Simulation summary

DFT-PBEsol gives carbon replacing nitrogen (CN) (next to 3 Si) in Sn₃Si₃N₈ (space group P-6) (1-in-16 replacement) a M_tot per cell of 0.999 Bohr magnetons and a largest on-site spin moment of 0.364 Bohr magnetons.

DFT-PBEsol gives Pb substituting for In (site 3 of 3) in In3GaO6 (space group R3) (1 in 12) (remark: doubtful) a M_tot per cell of 0.481 Bohr magnetons and a largest on-site spin moment of 0.068 Bohr magnetons.

DFT-PBE gives Cd substituting for Al (site 1 of 2) in InGa3Al2N6 (space group P3m1) (1 in 6) (remark: doubtful: the moment doesn't fit the electron count, so bands are partly filled on this k-mesh) a M_tot per cell of 0.672 Bohr magnetons and a largest on-site spin moment of 0.038 Bohr magnetons.

HSEsol gives Ti substituting for Al in AlBNP (space group P-6m2) (under +1.5% of biaxial strain in the (0001) plane (on the ordered crystal's own axes), 25% Ti) (remark: doubtful) a M_tot per cell of 0.222 Bohr magnetons and a largest on-site spin moment of 0.034 Bohr magnetons.

DFT-PBEsol predicts that zinc replacing gallium (ZnGa) in a sheet of GaAlTe₂ (in-plane biaxial strain ε = -0.8%, substitution fraction 1/9) (remark: doubtful: the moment doesn't fit the electron count, so bands are partly filled on this k-mesh) has a M_tot per cell of 0.500 Bohr magnetons and a largest on-site spin moment of 0.043 Bohr magnetons.

DFT-PBE gives oxygen replacing nitrogen (ON) (site 4 of 4) in Mg₂GeSiN₄ (space group Pc) (1-in-16 replacement) a M_tot per cell of 1 Bohr magnetons and a largest on-site spin moment of 0.662 Bohr magnetons.

DFT-r2SCAN predicts that a neutral arsenic vacancy (VAs) in cristobalite-type boron arsenate (cell size N_atoms = 30) has a M_tot per cell of 1 Bohr magnetons and a largest on-site spin moment of 0.202 Bohr magnetons.

DFT (LDA) predicts that a neutral Ti vacancy in HfTiO4 (space group P21) (24-atom cell) has a M_tot per cell of 4 Bohr magnetons and a largest on-site spin moment of 0.908 Bohr magnetons.

DFT (LDA) gives gallium replacing silicon (GaSi) in chromium silicon telluride (space group R-3) (1-in-6 replacement) (remark: doubtful: the moment doesn't fit the electron count, so bands are partly filled on this k-mesh) a M_tot per cell of 18.12 Bohr magnetons and a largest on-site spin moment of 3.469 Bohr magnetons.

DFT-r2SCAN gives a neutral silver vacancy (VAg) in LaAgHf₂O₆ (space group Pmn2₁) (cell size N_atoms = 40) a M_tot per cell of 1 Bohr magnetons and a largest on-site spin moment of 0.146 Bohr magnetons.

DFT (LDA) gives silicon replacing boron (SiB) in a sheet of boron nitride (in-plane biaxial strain ε = +1.6%, substitution fraction 1/16) a M_tot per cell of 1 Bohr magnetons and a largest on-site spin moment of 0.755 Bohr magnetons.

DFT-PBE gives a neutral lithium vacancy (VLi) (site 2 of 3) in Li₅SbO₅ (space group C2/m) (cell size N_atoms = 33) a M_tot per cell of 1 Bohr magnetons and a largest on-site spin moment of 0.119 Bohr magnetons.

RPBE gives a neutral phosphorus vacancy (VP) in aluminum phosphide (space group Pa-3) (cell size N_atoms = 32) a M_tot per cell of 1 Bohr magnetons and a largest on-site spin moment of 0.148 Bohr magnetons.

DFT-PBEsol predicts that tungsten replacing niobium (WNb) in Li₂TaNbO₆ (space group R3) (1-in-4 replacement) (remark: doubtful) has a M_tot per cell of 0.330 Bohr magnetons and a largest on-site spin moment of 0.168 Bohr magnetons.

HSE06+D3(BJ) predicts that a neutral Ge vacancy (site 1 of 2) in 4H-GeC (space group P63mc) (under -2% of biaxial strain in the (0001) plane, 32-atom cell) (remark: doubtful) has a M_tot per cell of 0.500 Bohr magnetons and a largest on-site spin moment of 0.377 Bohr magnetons.

DFT-PBE gives N substituting for C (site 2 of 3) in 6H-SiC (space group P63mc) (1 in 24) (remark: doubtful) a M_tot per cell of 0.202 Bohr magnetons and a largest on-site spin moment of 0.008 Bohr magnetons.